{"compound": "IrAl", "space_group": "Pm-3m", "system": "Nb migration by the vacancy mechanism, on Ir's site, paired with a vacancy of Ir", "method": "optB86b-vdW on r2SCAN geometries", "remark": "the same calculation in r2SCAN missed its lab check; an upper bound", "extrinsic diffusion activation energy (fixed vacancy concentration) [eV]": 4.57}
{"compound": "N DB with two Si back bonds near the Si3N4/GaN interfaces on the polar faces", "system": "3.3 Å into the amorphous Si3N4 from interface 1, the Ga face, (0001), of GaN against Si3N4, total charge 0, reaction: N• + H2 → N-H + H", "method": "LC-ωPBE", "remark": "one path at one site in one model; not checked against measurements", "barrier for the forward reaction [eV]": 0.33, "Ea,rev [eV]": 1.03, "reaction energy [eV]": -0.71}
{"compound": "the reaction Ni(tmeda)Cl2* → Ni(tmeda)Cl* + Cl* on Ni/Si-terminated NiSi(111) precovered with 5.2 CH3 per nm²", "system": "1.54 nm² cell, tmeda: tetramethylethylenediamine", "method": "optB88-vdW//rev-vdW-DF2", "remark": "the same calculation in rev-vdW-DF2 missed its lab check on clean surfaces' barriers; DFT didn't follow the whole path; it binds differently on the clean surface", "TS energy shift, covered minus clean surface, gas-referenced [eV]": 2.42}
{"compound": "diamond cubic Si", "space_group": "Fd-3m", "system": "B on Si's site next to interstitial Ni, charge 0, spin 1/2, about Cs symmetry", "method": "r2SCAN on HSE06 geometries", "remark": "another electronic state than HSE06's", "summed spin population Σρ(B) [electrons]": 0.01, "summed spin population Σρ(Ni) [electrons]": 0.19, "summed spin population Σρ(Si) [electrons]": 0.81}
{"compound": "amorphous-phase GeO2", "system": "one triplet O2 molecule, at one cell's bottleneck, in a ring of 8 Ge and 8 O atoms, centred 2.1 Å from the nearest atom of the undisturbed glass, closest contact O to O 2.54 Å", "method": "r2SCAN on r2SCAN+rVV10 geometries", "remark": "not checked against measurements; a learned potential made the glass; the search can miss sites where the gas takes an electron or reacts", "activation energy of permeability (peak of the lowest-barrier path across the glass, gas-phase reference) [eV]": 0.65, "migration barrier from the lowest-energy site to the highest saddle point on the most favorable path through the glass [eV]": 0.75}
{"compound": "CH3C(O)CC(CH3)O(ads) on O-precovered Mo(110) with an O areal density of 11.4 × 10^14 cm⁻²", "system": "periodic surface cell of 1.75 square nanometres", "method": "rev-vdW-DF2", "remark": "the layer has a lower arrangement that the search missed", "d_min(O–Mo), adsorbate O to surface Mo [Å]": 2.15, "d_min(C–Mo), adsorbate C to surface Mo [Å]": 2.29, "maximum C–C bond distance in the adsorbate [Å]": 1.49, "longest carbon-oxygen bond length in the adsorbate [Å]": 1.33}
{"compound": "ZrSi2", "space_group": "#63", "system": "Ti solute, rich limits from the elemental reference phases or the onset of spontaneous vacancy formation, neglecting secondary compound phases", "method": "optB86b-vdW on r2SCAN geometries", "remark": "not checked against measurements", "equilibrium activation energy for diffusion by the interstitial mechanism, relative to its most stable site (Zr-rich limit) [eV]": 3.91, "equilibrium activation energy for diffusion by the interstitial mechanism, relative to its most stable site (Si-rich limit) [eV]": 4.99}
{"compound": "amorphous oxide of Ga and Zn in the atomic ratio 5:1", "system": "O atom (neighbours Ga at 1.87 Å (which has 4 O), Ga at 1.92 Å (4 O), Ga at 1.92 Å (4 O); 2.08 Å from the defect) at an O vacancy (charge +2; the missing O was bonded to 4 Ga; nearest metals Ga at 2.0 Å, Ga at 2.1 Å, Ga at 2.3 Å, Ga at 2.4 Å and Ga at 3.6 Å)", "method": "r2SCAN with a full core hole", "remark": "such values missed their lab check; a learned potential made the glass", "defect-induced shift of the same atom's O K-edge onset [eV]": 0.24, "shift in the center of gravity of the O K-edge absorption relative to the same atom without the defect [eV]": -0.49}